With r2SCAN, we obtain for SiO2(amorphous)/HfO2(largely crystalline) with a layer of 75% Lu–25% Pm mixed oxide (remark: a learned potential made the glass) a Vth shift of -0.288 V, a Δt (thickness added to the stack) of 2.497 Å and a per-cation energy referenced to the corresponding crystalline oxide of 0.068 eV.